formula	symmetry	system	method	ΔH relative to P42/mnm [meV per atom]
CSe2	Cmce	at 3 GPa	rVV10	-45.78